Calculated properties

When CdInPS in Pmm2, #25 is calculated with DFT (r2SCAN), the bulk modulus B is 62 GPa.
When ZnGa₂GeN₄ in P4̄2m, #111 is calculated with a fit to the RPA's screening (on r2SCAN's bands), the reciprocal screening length is 1.43 Å⁻¹.
When Be₃PoTe₂ in P3m1, #156 is calculated with r2SCAN+rVV10, the electron Fröhlich coupling constant α is 0.20, the large electron polaron binding energy is 11.7 meV, the effective mass of the large electron polaron is 0.371 m_0, the hole Fröhlich coupling constant α is 0.20, the E_b of the large hole polaron is 11.8 meV and the phonon-renormalized hole mass (Fröhlich polaron) is 0.375 m_0.
We ran DFT (r2SCAN) on the (011̄2) surface of Rb₂Ba₂Mg₇Ga₄F₂₄ in P3̄m1, #164 and found that its specific surface energy is 0.5 J/m^2.
We ran Boltzmann equation in r2SCAN+U on PbCu2O2 in C2/c (temperature: 300) and found that its mean phonon thermal conductivity κ_ph at 300 K calculated using r2SCAN with a Hubbard U correction is 3.00 W/(m K), its smallest principal value of the lattice thermal conductivity tensor at 300 K from the Boltzmann transport equation with r²SCAN+U is 2.62 W/(m K), its lattice thermal conductivity anisotropy κ_max/κ_min at 300 K (r2SCAN+U, BTE) is 1.40, its mean relative phonon linewidth at 300 K (BTE, r2SCAN+U) is 2.05 % and its proportion of κ_lat due to intermode phonon tunnelling at 300 K (Boltzmann transport, r²SCAN+U) is 5.20 %.
When YTiRuO₆ in P1, #1 is calculated with HSE06, on the structure from r2SCAN, the high-frequency relative permittivity is 5.40.
When Cs₂SrGeO₄ in I4̄, #82 is calculated with DFT (r2SCAN), the crystal density is 4.70 g/cm^3, the formation energy ΔE_cp relative to the most competing phases is 53 meV per atom and the cohesive energy per atom is 4.46 eV atom⁻¹.
When AgMgAuGeTe4 in I-4 is calculated with DFT (r2SCAN), the cell volume per atom is 32 Å^3/atom.